First-principles data

At the derived from AMSET without the carriers' screening of phonons (r2SCAN's bands fitted to HSE06's, with spin-orbit coupling), and from the phonons' Boltzmann equation (r2SCAN+rVV10) level, tetragonal Ag2InAlSe4 [I-4] shows an n-type zT_max at 600 K with κ_lat extrapolated from 300 K of 0.694.